0.25 ML O(hcp)/Ru(0001) in the (2×2) phase, reaction [C4H9S]* + HfCl4 → Cl* + [C4H9S]HfCl3 at a full inhibitor layer of butanethiol (bound by BuSH → C4H9S* + ½ H2; 5.7 per nm²), 1.76 nm² supercell, gas pressure 10 Pa | transition-state theory on optB88-vdW//r²SCAN+rVV10 (remark: not checked against measurements; from a constrained structure, not a true saddle; the top may be a constrained point on the way into the layer; with estimated vibrations) | Arrhenius activation energy E<sub>a</sub> with the adsorbed state as initial state, T = 250 °C: 2.74 eV | lg(k/s⁻¹) for the reaction starting from the adsorbed state, 250 °C: -14.3 | log10 of the reactive uptake coefficient at 250 °C: -27.5
dried a-SiO<sub>2</sub> with strained, exposed Si sites and 1.4 free OH/nm², reaction Mo(PhEt)2 → Mo(PhEt)* + PhEt (with further changes of bonds; Mo(PhEt)2 = bis(ethylbenzene)molybdenum), 1.45 nm² supercell, gas pressure 10 Pa | transition-state theory on rev-vdW-DF2//r²SCAN+rVV10 (remark: this method missed its lab check on sticking probabilities; a lower path may exist; a spin crossing wasn't calculated; one patch of a glass that a learned potential made; other bonds change too; the path was followed in a higher electronic state; the saddle may be that of another motion; the slab has a lower form) | Arrhenius activation energy E<sub>a</sub> with the adsorbed state as initial state, T = 250 °C: 1.17 eV | lg(k/s⁻¹) for the reaction starting from the adsorbed state, 250 °C: 2.6 | log10 of the reverse rate constant in s⁻¹ at 250 °C: 4.3 | log10 of the reactive uptake coefficient at 250 °C: -8.7
amorphous WO<sub>3</sub>, OH coverage 4.1 nm⁻² (native WOx model), reaction O-H* + Ru(EtCp)(dmpd) → O-Ru(EtCp)* + Hdmpd (Ru(EtCp)(dmpd) = (2,4-dimethylpentadienyl)(ethylcyclopentadienyl)ruthenium), 1.46 nm² supercell, gas pressure 10 Pa | transition-state theory on rev-vdW-DF2//r²SCAN+rVV10 (remark: this method missed its lab check on sticking probabilities; a lower path may exist; one patch of a glass that a learned potential made; the saddle may be that of another motion) | Arrhenius activation energy E<sub>a</sub> with the adsorbed state as initial state, T = 250 °C: 0.25 eV | lg(k/s⁻¹) for the reaction starting from the adsorbed state, 250 °C: 10.5 | log10 of the reverse rate constant in s⁻¹ at 250 °C: 10.3 | log10 of the reactive uptake coefficient at 250 °C: -1.3
bare (110) face of tungsten, reaction MoCl5 → MoCl4* + Cl* at a full inhibitor layer of phenylphosphonic acid (bound by PhPO3H2 → PC6H6O3* + ½ H2; 2.0 per nm²), less one molecule per cell,, 1.48 nm² supercell, gas pressure 10 Pa | transition-state theory on rev-vdW-DF2//r²SCAN+rVV10 (remark: not checked against measurements; from a constrained structure, not a true saddle; with estimated vibrations) | Arrhenius activation energy E<sub>a</sub> with the adsorbed state as initial state, T = 400 °C: 0.12 eV | lg(k/s⁻¹) for the reaction starting from the adsorbed state, 400 °C: 12.3 | log10(r<sub>fwd</sub> / s⁻¹) per site at 400 °C, reverse reaction neglected: 4.1